wurtzite gallium nitride (P6<sub>3</sub>mc), complex of a calcium-for-gallium substitution and a silicon-for-gallium substitution, charge +1, spin 1/2, about C1 symmetry, nucleus: Ga with 4 N at 1.94 to 1.95 Å, 3.38 Å from the atom with the most spin by DD-PBE0 on HSE06 geometries => nuclear quadrupole coupling constant (NQCC) of gallium-69 -3.64 MHz, integrated spin magnetization in the atom's Voronoi volume -0.002 electrons